When Na4LiI5 (Immm) is calculated with GW (G0W0 from r2SCAN), the calculated band gap is 6.0 eV.
When W5Nb3 (P-4m2) is calculated with PET-MAD-S 1.6 (machine-learned potential), the volume is 17 Å³ per atom.
When sphalerite-type CdSe ((110) biaxial strain, ε = +1.2%) is calculated with DFT-PBEsol, the energy relative to the unstrained cell is 1.919 meV/atom and the mean in-plane stress, positive in tension is 0.927 GPa.
When VTaP₂ (No. 164) is calculated with hybrid DFT (HSE06) (remark: without LO-TO splitting), the top optical phonon is 424 cm⁻¹.
We ran PET-OMat-S+D3(BJ) (machine-learned potential) on Ti2Si5C7 (R3m) and found that its bulk modulus is 196 GPa.
When LaZn2Sb (P4/mmm) is calculated with MACE-MPA-0 (machine-learned potential) (remark: without LO-TO splitting), the top optical phonon is 132 cm⁻¹.
We ran LAK on InAlB₂N₄ (No. 6) (using the GaAlB₂N₄ cell parameters) and found that its calculated band gap is 3.5 eV.
When MgRh2In (Fm-3m) (on the lattice of MgNi2In) is calculated with DFT-PBEsol, the density of states within about 0.2 eV of the Fermi level is 0.300 states/eV per atom, the mean Fermi velocity is 7.408 10⁵ m/s, the Drude plasma energy (mean over directions) is 5.795 eV and the resistivity times mean free path, ρλ (mean over directions) is 11.92 10⁻¹⁶ Ω m².
We ran hybrid DFT (HSE06) on CaCoS₂O₈ (No. 12) and found that its calculated band gap is 5.0 eV.
When CoAlGe (No. 129) is calculated with DFT (LDA) (remark: doubtful: it includes the strain energy of another functional's geometry), the energy of formation is -0.4 eV per atom.
We ran DFT (r2SCAN) on Cu₂HgPbS₄ (No. 121) (remark: doubtful; metallic, and in good metals electrons carry most of the heat; the lattice part leaves out scattering by electrons, so may be too high) and found that its mean lattice thermal conductivity at 300 K is 1.648 W/(m K), its lattice thermal conductivity across the c axis at 300 K is 1.951 W/(m K), its lattice thermal conductivity along the c axis at 300 K is 1.042 W/(m K) and its mean lattice thermal conductivity at 300 K with a single isotope of each element is 1.654 W/(m K).
When PbHgTe2 (Pmn21) (at 1 GPa) is calculated with PBEsol+D3(BJ), the volume is 29 Å³ per atom.
We ran HSE06+D3(BJ) on AgGeSeS2 (C2/m) and found that its calculated band gap is 0.0 eV.
When TiVMoTe₆ (No. 8) is calculated with rVV10, the bulk modulus is 36 GPa.
When Zn4SnSe5 (I4/mmm) is calculated with MACE-MPA-0 (machine-learned potential), the volume is 21 Å³ per atom.
We ran hybrid DFT (HSE06) on RbIBr2 (P63/mmc) and found that its mean electron mass is 0.76 electron masses.